First-principles data

r²SCAN gives SrCrTeO6 [P312] a shortest Cr–O distance of 1.92 Å, a shortest Te–O distance of 1.93 Å and a shortest Sr–O distance of 2.54 Å. r²SCAN predicts that La3Pt7B2 [R-3m] has an E_f of -0.97 eV atom⁻¹. r²SCAN predicts that Cs2TcF6 [P-3m1] has a bulk/shear modulus ratio of 2.09, a longitudinal wave velocity of 2.99 km/s, a S-wave velocity V_S of 1.61 km/s, a Debye-averaged speed of sound of 1.80 km/s, a θ_D of 202 K and an amorphous limit of the lattice thermal conductivity of 0.49 W/(m·K). r²SCAN predicts that La3AgAl3Si2 [P-62m] has a maximum ρλ over the transport axes of 40.0 ×10⁻¹⁶ Ω m². r²SCAN+U predicts that NaCaPuBr6 [P-31c] has a Pu atomic magnetic moment μ(Pu) of 4.81 μ_B. r²SCAN+rVV10 predicts that SiH2ClF [Cmc21] has an energy separation ΔE to the next valence band of 0.53 eV. r²SCAN predicts that YGaGe [P3m1] has a maximum ρλ over the transport axes of 66.1 ×10⁻¹⁶ Ω m². r²SCAN gives Sc4GeSe3 [I4/mmm] a mean ε2 over 800–2500 nm (interband only, no Drude term) of 6.7. r²SCAN gives HfNb3(PO4)6 [R3] a hole effective mass in the ab plane of 17 m₀ and a hole effective mass along the c axis of 5.7 m₀. r²SCAN predicts that LaRuAl [Pnma] has a modulus of the ruthenium nuclear quadrupole coupling e²Qq/h of 87.5 MHz, a position of the highest-frequency peak in the ruthenium NQR spectrum of 26.2 MHz, an aluminum electric field gradient (V_zz) of -0.88 ×10²¹ V/m², an asymmetry parameter of the electric field gradient at Al of 0.96, a modulus of the aluminum nuclear quadrupole coupling e²Qq/h of 3.10 MHz and a position of the highest-frequency peak in the aluminum NQR spectrum of 0.826 MHz. r²SCAN gives Sr2Cu6Al3 [R-3c] a modulus of the copper nuclear quadrupole coupling e²Qq/h of 22.0 MHz, a position of the highest-frequency peak in the copper NQR spectrum of 11.6 MHz, an aluminum electric field gradient (V_zz) of 1.63 ×10²¹ V/m², an asymmetry parameter of the electric field gradient at Al of 0.62, a modulus of the aluminum nuclear quadrupole coupling e²Qq/h of 5.79 MHz and a position of the highest-frequency peak in the aluminum NQR spectrum of 1.63 MHz. r²SCAN predicts that Sc3ZrAu4 [R-3m] has an average net Bader charge per Sc atom of 1.65 e, an average net Bader charge per Zr atom of 1.67 e and an average net Bader charge per Au atom of -1.66 e.